First-principles data

## orthorhombic BeSiN2 in Pna21, #33, at 5 GPa
DFT (PBEsol) results
theoretical energy gap: 4.9 eV

## KLiO in I4/mmm, #139
MACE-MPA-0 (machine-learned potential) results
remark: without LO-TO splitting
ω_max(Γ): 798 1/cm

## RbMgH3 in R-3m
DFT (PBEsol) results
ΔEf: -0.3 eV per atom

## InAsSSe3 in P1, #1
PET-MAD-S 1.6 (machine-learned potential) results
wavenumber of the lowest-lying optical phonon at the Brillouin zone centre (negative if imaginary): 46.57 1/cm

## Sc3GaN4 in Cmmm, #65, under biaxial strain of -1.5% in the (010) plane, other dimensions fixed
N12-SX results
theoretical energy gap: 1.5 eV

## Zr2CdZn6 in P6/mmm, #191
SCAN results
remark: doubtful: it includes the strain energy of another functional's geometry
ΔEf: -0.2 eV per atom

## PtNiCuAl3 in P3m1, #156, under uniaxial strain of +2.4% in the [1-100] direction
DFT (PBEsol) results
electronic DOS in a window of about ±0.2 eV centered on the Fermi energy: 0.253 states/eV per atom
direction-averaged ωp: 6.112 eV
direction-averaged resistivity scaling figure of merit (ρ0λ): 11.75 10⁻¹⁶ Ω m²
applied uniaxial stress (σ > 0 for tension): 2.835 GPa

## Tl2SBr3Cl3 in Fmm2, #42
DFT (PBEsol) results
ΔEf: -0.6 eV per atom

## Mg2CdZnSeS3 in Cm, #8
DFT (r2SCAN) results
density: 3.566 g cm⁻³
average distance from each atom to its closest neighbor: 2.428 Å
unit-cell parameter a: 14.96 Å
b lattice parameter: 4.032 Å
cell parameter along the c axis: 7.000 Å
∠(a, c) of the conventional cell: 117.7 deg

## Ba2CuO3 in Immm
hybrid DFT (HSE06) results
wavenumber of the lowest-lying optical phonon at the Brillouin zone centre (negative if imaginary): 88.26 1/cm

## Sr4HfPbO8 in P2/m, #10, sheared by +4.5% between the [001] and [010] axes
HISS+SOC results
theoretical minimum direct band gap: 4.330 eV
total energy per atom referenced to zero strain: 6.639 meV atom⁻¹
shear stress: 3.154 GPa

## MgCdZn2O4 in Pmm2, #25
rVV10 results
ΔEf: -1.8 eV per atom